DFT results

CoPt2Ni3 (Cm), +0.8% biaxial strain in the (100) plane / DFT-PBEsol / longest distance from Pt to its first shell of neighbours: 2.703 Å / strain normal to the (100) plane: -0.977 %
Al1 O4 Ta1 (Cmmm, No. 65) / HSE06@PBE / theoretical smallest direct gap: 3.743 eV